Computed values

When an O atom (bonded to 1 In, 1 Ga and 1 Zn; 3.42 Å from the defect) at interstitial H (charge -1; as a hydroxyl; nearest metals Ga at 2.3 Å, Zn at 2.5 Å, Zn at 2.6 Å, In at 3.0 Å and Zn at 3.1 Å) in a-InGaZnO4 obtained at a quenching rate of 3 K ps⁻¹ is calculated with HSE06 on r2SCAN geometries (remark: such values missed their lab check; a learned potential made the glass; it may ionize in a larger cell; metals trap two of the electrons, and in HSE06 such forms are almost never as stable as charge +1), the ¹⁷O quadrupole coupling constant (C_Q) is 4.74 MHz.